Experiment gives SiO2 (amorphous) an electron affinity of 0.9 eV (298 K).
Task: estimate the optB88-vdW result for the (100) surface of stishovite (SiO₂) (film thickness 6.4 Å).
Answer: electron affinity 4.6 eV

Q: What does PBE0@PBE give for the (110) surface of ordered PbSe₀.₅S₀.₅ (P4/mmm, No. 123) (film thickness 6.1 Å)?
A: The electron affinity is 2.5 eV.

Q: What does PBE+D3(BJ) give for the (112̄0) surface of Zn₂CdMgS₄ (P3m1, No. 156) (film thickness 9.8 Å)?
A: The electron affinity is 3.7 eV.

Q: What does GGA-PBE give for the (010) surface of alumotantite (TaAlO₄) (film thickness 11.3 Å)?
A: The electron affinity is 3.7 eV.